Calculated properties

LDA predicts that a neutral vacant O site (site 1 of 4) in yttrium niobate (No. 4) (supercell size: 24 atoms, reference: pure elements) (remark: doubtful: it includes the strain energy of another functional's geometry) has an E$_f$ of 5.81 eV.
PBE predicts that a neutral vacant Si site in C54-titanium disilicide (36-atom supercell at +2.4% equibiaxial strain parallel to (001), Si-rich growth conditions) has an E$_f$ of 2.44 eV.
SevenNet-l3i5 (machine-learned potential) predicts that a neutral Li interstitial in gallium antimonide (32-atom host supercell, Ga-rich regime) has an E$_f$ of -0.55 eV.
PBEsol predicts that a neutral Al vacancy (next to 8 Al, 2 Nb and 2 Ta) in TaNbAl6 (P4/mmm) (32-atom cell, from the pure elements) (remark: doubtful: it includes the strain energy of another functional's geometry) has an E$_f$ of 2.79 eV.
PBE predicts that neutral P on the As site in ordered In$_{0.75}$Al$_{0.25}$P$_{0.75}$As$_{0.25}$ (No. 6) (supercell size: 32 atoms, reference: pure elements) has an E$_f$ of -0.08 eV.
PET-OMat-S (machine-learned potential) predicts that a neutral B-on-P antisite in GaBPAs (R3m) (28-atom cell, from the pure elements) has an E$_f$ of 1.90 eV.
PET-OMAD-S (machine-learned potential) gives a neutral vacant Pt site (site 1 of 2) in Pt$_3$Ag (No. 65) (32-atom supercell at +0.5% equibiaxial strain parallel to (110), Pt-rich growth conditions) an E$_f$ of 1.35 eV.
PBE predicts that a neutral Nb vacancy (next to 3 S and 3 Se) in Nb2S3Se (P3m1) (24-atom cell, from the pure elements) (remark: doubtful: it includes the strain energy of another functional's geometry) has an E$_f$ of 4.19 eV.
SevenNet-l3i5 (machine-learned potential) predicts that a neutral vacant W site (next to 1 Ge and 9 Si) in ordered WGe$_{0.5}$Si$_{1.5}$ (No. 6) (supercell size: 24 atoms, reference: pure elements) has an E$_f$ of 2.94 eV.
PBE predicts that a neutral vacant In site in ordered In$_{0.5}$Al$_{0.5}$As$_{0.5}$Sb$_{0.5}$ (No. 160) (supercell size: 28 atoms, reference: pure elements) has an E$_f$ of 1.26 eV.
PBE+D3 gives neutral Al on the Cd site in defect chalcopyrite CdAl$_2$Te$_4$ (No. 82) (supercell size: 35 atoms, reference: pure elements) (remark: doubtful: it includes the strain energy of another functional's geometry) an E$_f$ of 1.04 eV.
PET-OMat-S (machine-learned potential) gives a neutral vacant As site in wurtzite aluminum arsenide (72-atom host supercell, Al-rich regime) an E$_f$ of 2.77 eV.
r²SCAN predicts that a neutral W vacancy (next to 8 W) in NbW4 (I4/mmm) (25-atom cell, W-rich) has an E$_f$ of 4.45 eV.
PBE predicts that a neutral vacant Si site (site 10 of 11) in Ge$_3$Si$_{11}$ (No. 8) (56-atom host supercell, Ge-rich regime) (remark: doubtful: it includes the strain energy of another functional's geometry) has an E$_f$ of 3.19 eV.
r²SCAN predicts that a neutral Si interstitial in ordered Si$_{0.5}$Ge$_{0.5}$ (No. 156) (36-atom host supercell, Si-rich regime) (remark: doubtful: it includes the strain energy of another functional's geometry) has an E$_f$ of 3.43 eV.
PET-OMat-S (machine-learned potential) gives a neutral C interstitial in KCuH$_3$ (No. 140) (supercell size: 30 atoms, reference: pure elements) an E$_f$ of 1.34 eV.
PBEsol predicts that a neutral Te-on-Sc antisite in a sheet of ScGeSbTe4 (28-atom cell, from the pure elements) (remark: doubtful) has an E$_f$ of 2.67 eV.
PBE+D3(BJ) predicts that a neutral N interstitial in LiTi$_3$Se$_6$ (No. 164) (supercell size: 30 atoms, reference: pure elements) has an E$_f$ of 0.77 eV.
r²SCAN predicts that neutral Al on the Sc site in ordered Sc$_{0.75}$Al$_{0.25}$N (No. 215) (supercell size: 32 atoms, reference: pure elements) has an E$_f$ of 0.74 eV.
PBEsol predicts that a neutral vacant In site in In$_2$Ga$_5$P$_7$ (No. 44) (supercell size: 28 atoms, reference: pure elements) (remark: doubtful) has an E$_f$ of 3.84 eV.
PET-OMat-S (machine-learned potential) gives a neutral Si interstitial in trigonal BaSi2 (P-3m1) (54-atom cell, Si-rich) an E$_f$ of 2.43 eV.
revPBE predicts that a neutral vacant In site in ordered Sc$_{0.5}$In$_{0.25}$Al$_{0.25}$N (No. 47) (supercell size: 32 atoms, reference: pure elements) (remark: doubtful: it includes the strain energy of another functional's geometry) has an E$_f$ of 2.96 eV.
PBE predicts that a neutral vacant Cu site in WMoCuAl$_5$ (No. 65) (biaxially strained by +1.5% in the (110) plane (ordered-cell indices), supercell of 32 atoms, chemical potentials of the pure elements) has an E$_f$ of 1.46 eV.
PBEsol predicts that a neutral vacant Ta site in TaTiSi$_2$ (No. 65) (supercell size: 32 atoms, reference: pure elements) (remark: doubtful: it includes the strain energy of another functional's geometry) has an E$_f$ of 2.06 eV.